Calculated properties

## gas-phase reaction SiH3Cl + HF → SiH2FCl + H2
r²SCAN-D4//PBE0-D3(BJ) results
ΔH_rxn at 298 K: -131.5 kJ mol⁻¹

## gas-phase reaction BH2F → BF + H2
ωB97M-V//PBE0-D3(BJ) results
remark: not checked against measurements
ΔrH(298 K): 203.4 kJ mol⁻¹

## the gas-phase ligand exchange Pt(CH3)2(cod) + AlH3 → PtH(CH3)(cod) + AlH2(CH3), cod: 1,5-cyclooctadiene
PW6B95-D3(BJ)//ωB97X-D3(BJ) results
remark: not checked against measurements
ΔrH(298 K): -39.9 kJ mol⁻¹

## gas-phase reaction CH2F2 → CHF2 + H
ωB97M-V//PBE0-D3(BJ) results
remark: not checked against measurements
ΔrH(298 K): 422.7 kJ mol⁻¹